DFT results

We ran PBE0@PBE on the (11-20) surface of hexagonal Mg2PCl (P-6m2) (6.7 Å film) and found that its calculated band gap is 3.13 eV.

When the (001) surface of monoclinic ordered Hf0.5Zr0.5O2 (P2_1/m) (7.1 Å film) is calculated with GGA-PBEsol (remark: doubtful: the cells may differ in a second way, such as a distortion that only some of them made, so their differences needn't come from the stated change), the calculated band gap is 3.60 eV.

When trigonal SnCSi (P3m1) is calculated with GGA-PBEsol, the calculated band gap is 0.00 eV.

When an ultrathin sheet of monoclinic Sn2VS6 (C2/m) (1 layer) is calculated with LDA, the calculated band gap is 0.00 eV.